Compound	System	Method	Remark	Result
6-layer WS2 with AbA BcB CaC AbA CaC BcB stacking	sites lettered from the bottom, anions in capitals	HSE06 on r²SCAN+rVV10 geometries	not checked against measurements	share of the valence band maximum on layer 6 from the bottom 3 %; conduction band minimum relative to the vacuum above (at K) -3.848 eV; share of the conduction band minimum on layer 1 from the bottom 100 %; share of the conduction band minimum on layer 2 from the bottom 0.00 %; share of the conduction band minimum on layer 3 from the bottom 0.00 %; share of the conduction band minimum on layer 4 from the bottom 0.00 %
6-layer stack of BN in Ab Bc Ca Ab Ca Bc stacking	sites lettered from the bottom, anions in capitals	HSE06 on r²SCAN+rVV10 geometries	not checked against measurements	share of the valence band maximum on layer 6 from the bottom 0.00 %; conduction band minimum relative to the vacuum above (at M) -1.155 eV; share of the conduction band minimum on layer 1 from the bottom 2 %; share of the conduction band minimum on layer 2 from the bottom 11 %; share of the conduction band minimum on layer 3 from the bottom 22 %; share of the conduction band minimum on layer 4 from the bottom 45 %